rhombohedral LaAlO3 in R-3c, N on O's site next to N on O's site, charge 0, C1 symmetry by HSE06 at r2SCAN's lattice => d(N–N) at the defect 1.613 Å
bare (111)-oriented Ir, band of the antisymmetric C-H stretch of CH3 bonded to Ga (4 modes per cell) at the reacting site after the step GaMe3 → GaMe2* + Me*, computational cell 1.0 nm² in area by r2SCAN+rVV10 (remark: such values missed their lab check in r2SCAN+rVV10; the product may have lower forms) => harmonic wave number of the lowest-energy mode in the band 3102 cm⁻¹, upper end of the band's harmonic frequency range 3120 cm⁻¹
bare β-Si3N4(0001), surface N atom (bonded to 2 Si, and to C of the adsorbate; 0.3 Å below the adsorbate-free surface's top heavy atom) beside reacted CHF3 (split into CHF (on N) and 2 × F (on Si)), coverage 0.67 per nm² by HSE06 ΔSCF on r2SCAN+rVV10 geometries (remark: its lab check passed, but had no case like this; the surface is metastable, as it has a lower form; other products may be lower; less sure, as electrons probably drifted into a level that the hole pulls down) => N 1s BE (vs. E_vac of the adsorbate-free surface, one-point calibration to experiment) 405.37 eV, EB(N 1s) − EB(substrate N 1s) 2.71 eV
amorphous In-Ga-Zn oxide (In:Ga:Zn = 2:1:3), O atom (bonded to 4 Zn; 3.24 Å from the defect) at interstitial H (charge -1; as H on metal; nearest metals Zn at 1.6 Å, In at 1.9 Å, In at 3.1 Å, In at 3.3 Å and Zn at 3.5 Å) by r2SCAN (remark: not checked against measurements; a learned potential made the glass; usually not the lowest form at this charge; without the cell's charged background, about 0.2 eV higher per unit of positive charge; with the core hole its sign may differ) => O 1s binding energy shift in the initial-state approximation, relative to the O mean in the pristine film 0.19 eV, initial-state chemical shift of the O 1s XPS binding energy from the same atom's defect-free value -0.24 eV